DFT results

reaction Ru(PhEt)(chd)* → Ru(chd)* + PhEt* on Ru(0001) precovered with 5.0 O per nm², 1.59 nm² cell, PhEt: ethylbenzene, chd: 1,3-cyclohexadiene by RPBE//rev-vdW-DF2 (remark: the clean surface's value is doubtful; DFT didn't follow the whole path; the saddle is mainly another motion than the bond's breaking) -> ΔEa,app (covered − clean), with gas-phase reference states -0.08 eV
the reaction Mo((CH3)3CN)2Cl2* → Mo(CH3C(CH2)(CH3)N)((CH3)3CN)Cl2* + H* on Mo(110) precovered with 6.8 N per nm², 1.75 nm² cell by optB88-vdW//rev-vdW-DF2 (remark: the same calculation in rev-vdW-DF2 missed its lab check on clean surfaces' barriers; the surface itself rearranges; the layer rearranges into a higher form than its reference, and a lower one may exist; the clean surface's cell may differ in width) -> ΔEa,app (covered − clean), with gas-phase reference states 2.45 eV